First-principles data

Mg3MnTe4 in P-4m2 by r²SCAN+rVV10 -> bulk modulus 40 GPa
Ta4MoC4 in I4/m by DFT-r2SCAN -> bulk modulus 292 GPa
Mg₃MoN₄ in Pmn2₁, orthorhombic by r²SCAN+rVV10 -> bulk modulus 130 GPa
Sn2GeSi in I-42d by r²SCAN+rVV10 -> bulk modulus 61 GPa
Mo5Be2B4 in Cmmm by DFT-r2SCAN -> bulk modulus 289 GPa
La₄RuAg in F4̄3m, cubic by DFT-r2SCAN -> bulk modulus 49 GPa
La₃Mg₃Ru₂ in P4/mmm, tetragonal by DFT-r2SCAN -> bulk modulus 50 GPa
Hf₂MnIr in Fm3̄m, cubic by DFT-PBEsol -> bulk modulus 209 GPa